First-principles data

r2SCAN meta-GGA run on Pd3Ru2 (No. 166) finished: density = 12.11 g/cm³, energy above competing phases = 196 meV/atom, cohesive energy = 4.78 eV/atom, states at Fermi level = 1.28 per eV per atom
PBEsol run on Si: the Si(001) surface with 1 As, 2 Cl and 2 H added, structure 28cb8e finished: energy from the start = -4.38 eV